Task: estimate the GGA-PBEsol result for Be migration by the interstitial mechanism in alpha-quartz GeO2 (space group P3121) (path: the lowest for long-range travel along one line, charge +2) (remark: not checked against measurements).
Answer: ΔP_min, lowest principal value of the transition-state elastic dipole tensor less the orientational average of the ground-state one (P > 0 for expansion) -0.7 eV, intermediate principal value of the saddle-point elastic dipole tensor relative to the orientation-averaged ground state (positive = expansive) 0.0 eV and highest principal value of the activation elastic dipole tensor (saddle point minus orientation-averaged ground state, positive for expansion) 1.3 eV